Simulation summary

Q: What does r2SCAN give for LaCu2 (P6/mmm, no. 191)?
A: The interband ε2 (0.5 eV) is 43, the interband ε2 (0.75 eV) is 48, the interband ε2 (1 eV) is 53, the interband ε2 (1.25 eV) is 44, the interband ε2 (1.5 eV) is 19 and the interband ε2 (2 eV) is 5.9.